We ran r2SCAN meta-GGA on Cs₂AsF₆Cl (R3̄m, rhombohedral) and found that its E_above_hull is 21 meV atom⁻¹, its E_coh is 3.64 eV/atom and its crystallographic density Dx is 3.55 g/cc.
When LaBi3 (Pm-3m) is calculated with r2SCAN+rVV10, the imaginary part of the interband dielectric function at 0.5 eV is 28, the imaginary part of the interband dielectric function at 0.75 eV is 32, the imaginary part of the interband dielectric function at 1 eV is 44, the imaginary part of the interband dielectric function at 1.25 eV is 34, the imaginary part of the interband dielectric function at 1.5 eV is 38 and the imaginary part of the interband dielectric function at 2 eV is 25.
We ran r2SCAN+rVV10 on BeCsBr₃ (C2/m, monoclinic) and found that its average QTAIM charge of Cs is 0.86 e, its average QTAIM charge of Be is 1.69 e and its average QTAIM charge of Br is -0.85 e.
When Ni₈BP₂ (C2/m, monoclinic) is calculated with r2SCAN meta-GGA (remark: metallic, and in good metals electrons carry most of the heat), the ratio of bulk modulus to shear modulus is 4.29, the vl is 6.00 km s⁻¹, the transverse sound velocity is 2.53 km s⁻¹, the average elastic wave velocity vm is 2.86 km s⁻¹, the Debye temp. is 394 K and the glass limit of κ_lat is 1.3 W/(m·K).